Computed values

According to HSE06-D3(BJ) on r2SCAN+rVV10 geometries, a bilayer of GaSe-type GaInS2 (S-Ga-In-S from the bottom) on SnS2 in AbC BaaB stacking (sites lettered from the bottom, anions in capitals, strained to a common lattice) (remark: not checked against measurements; sensitive to the layer spacing, which this method didn't relax) has an energy relative to AbC AccA stacking of 2.15 meV per unit cell. At the r2SCAN+rVV10 level, a bilayer of GaSe-type GaInS2 (S-Ga-In-S from the bottom) on PtSe2 with its upper layer shifted 7/12 of the cell's long diagonal from AbC CbbC stacking (sites lettered from the bottom, anions in capitals, strained to a common lattice, AbC AccA is at 1/3) (remark: not checked against measurements) shows an energy relative to AbC AccA stacking of 8.22 meV per unit cell, an interlayer distance between facing atomic planes of 3.177 Å and a change in electrostatic potential from the bottom vacuum to the top vacuum of -344.8 mV. According to optB86b-vdW, a bilayer of GaSe-type GaInS2 (S-Ga-In-S from the bottom) on ZrS2 midway between AbC AccA and AbC BaaB stacking (sites lettered from the bottom, anions in capitals, strained to a common lattice) (remark: not checked against measurements) has an energy relative to AbC AccA stacking of 18.87 meV per unit cell, an interlayer distance between facing atomic planes of 3.133 Å and a change in electrostatic potential from the bottom vacuum to the top vacuum of -358.8 mV.